According to PBE0-D3(BJ), the gas-phase reaction LaCl2(OtBu) → LaCl2 + OtBu has a r(La-O), leaving ligand, reactant geometry of 2.069 Å, a Σ(Wiberg-Mayer bond orders) to the leaving ligand of 1.19, a relaxed force constant of the dissociating bond of 281 N/m, an atoms-in-molecules (AIM) charge on the leaving ligand in the reactant of -0.64 e and an electronic dissociation energy to frozen fragments of 499 kJ mol⁻¹.

At the PBEsol ΔSCF on r2SCAN+rVV10 geometries level, a Si atom (in C5H13O2Si; bonded to 2 O and C, and to Si of the surface) of the adsorbed product of the step Si-H* + Si(nPr)(OMe)3 → Si-Si(nPr)(OMe)2* + MeOH on H–Si(100)(2×1) with one Si–H bond per dimer atom (coverage 0.85 per nm²) (remark: not checked against measurements; the product may have lower forms) shows a core-level Si 2p3/2 binding-energy shift (relative to Si bonded to 3 O and C in gaseous Si(nPr)(OMe)3) of -1.58 eV.

At the r2SCAN with semicore states level, an O atom (bonded to 2 In and 3 Zn at 1.93 to 2.55 Å) in amorphous In-Zn-O with In:Zn = 1:1 (defect-free, quenched sample 4) (remark: such values missed their lab check; a learned potential made the glass) shows a ¹⁷O quadrupole coupling constant (C_Q) of -2.66 MHz.

According to ωB97X-D3(BJ), gaseous CBr⁺ (singlet, cation of: bromomethylidyne radical) has a stockholder (Hirshfeld) charge on C of 0.33 e and a stockholder (Hirshfeld) charge on Br of 0.67 e.